Simulation summary

When Ir deposition on an Ir(111) substrate by thermal ALD with sequential exposures to IrH(CO)4 and then CH3OH (doses: 10 Pa for 2 s then 100 Pa for 10 s, with 5 s purges) is calculated with a mean-field microkinetic model on RPBE//rev-vdW-DF2 (worse than guessing on published processes) (remark: this model missed its lab check; the model has no sink for the precursor's carbon, so any that stays limits growth; unlimited, CVD-like growth from an endless supply of gas, with solid C favoured), the net number of Ir atoms deposited per unit area per cycle at 100 °C is 5.0 atoms/nm², the net number of Ir atoms deposited per unit area per cycle at 200 °C is 2100 atoms/nm², the net number of Ir atoms deposited per unit area per cycle at 300 °C is 120000 atoms/nm² and the net number of Ir atoms deposited per unit area per cycle at 400 °C is 120000 atoms/nm².
We ran a mean-field microkinetic model on r²SCAN+rVV10//rev-vdW-DF2 (worse than guessing on published processes) on thermally activated ALD of IrSi using IrCl3/SiH3N(CH3)2 cycles on IrSi(011) terminated by silicon (cell edges b < a < c) (doses: 10 Pa for 2 s then 100 Pa for 10 s, with 5 s purges) (remark: this model missed its lab check; growth from the precursor alone may be false; some by-products' volatility is assumed; saturation is unsure, as dense layers rebuild the surface; self-limited growth, off the film's composition; not yet steady) and found that its net number of Ir atoms deposited per unit area per cycle at 100 °C is 0.33 atoms/nm² and its net number of Si atoms deposited per unit area per cycle at 100 °C is 0.00 atoms/nm².